First-principles data

Crystal	Space group	System	Theory	Remark	Result
wurtzite ZnO with S on 4.17% of the anion sites	-	stress-free, Zn48O46S2 cell	r2SCAN	not checked against measurements	unit-cell parameter a 3.257 angstrom; c-axis length 5.251 angstrom
SiH4 adsorbed on an amorphous SiO2 surface with 2.1 –OTMS and 2.1 OH per nm²	-	coverage 0.69 per nm², intact	RPA@PBEsol//r2SCAN+rVV10	not checked against measurements; distant slab atoms move, so it may depend on the cell's size; one small patch, and a learned potential made the glass; the surface is metastable, as it has a lower form	E_slab+ads − E_slab − E_ads,free -0.20 eV
amorphous InGaZnO4 with a low mass density of 5.24 g cm⁻³	-	Zn atom (bonded to 4 O; 3.86 Å from the defect) at an O vacancy holding one H (charge -1; as H on metal; the missing O was bonded to 2 In and 2 Zn; nearest metals In at 1.5 Å, In at 2.1 Å, Zn at 2.5 Å, Zn at 2.6 Å and Ga at 3.9 Å)	LAK on r2SCAN geometries	such values missed their lab check; a learned potential made the glass; metals trap two of the electrons, and in HSE06 such forms are almost never as stable as charge +1	C_Q(⁶⁷Zn) -8.6 MHz
gaseous GaMe3(OMe2)	-	name: (dimethyl ether)trimethylgallium	r2SCAN-D4//ωB97X-D3(BJ)	not checked against measurements	IP_vert 8.47 eV; adiabatic IE 7.55 eV
dissociation of gas-phase RuOBr3⁺ into RuBr3⁺ and O	-	-	ωB97M-V//ωB97X-D3(BJ)	not checked against measurements; a ground state's spin is unsure	reaction energy for dissociation at 0 K 3.74 eV
bare Mo(110)	-	MoO2Cl2 adsorbed on a full inhibitor layer of hexanethiol (bound by HexSH → C6H13* + S* + ½ H2; 2.6 per nm²), less one molecule per cell,, 1.54 nm² cell	optB88-vdW//r2SCAN+rVV10	not checked against measurements; the inhibitors move aside, over an unknown barrier	molecular adsorption energy (negative if bound) -4.22 eV
baddeleyite (O2Zr)	-	pair made of the H interstitial and an O self-interstitial (H_{i}–O_{i}), charge 0, spin 1/2, about C1 symmetry	PBEsol on HSE06 geometries	this charge is never the stable one	total hydrogen spin population 0.01 electrons; total oxygen spin population 1.00 electrons; total zirconium spin population -0.01 electrons
AlMo3	Pm-3n	isolated [111] nanowire with a diameter of 0.42 nm, made, 8 atoms per repeat, as Al2Mo6	r2SCAN	-	fraction of bulk bonds broken in the ideal cut (bond cutoff 3.32 Å) 63 %; undercoordinated atom fraction (as cut, before relaxation) 100 %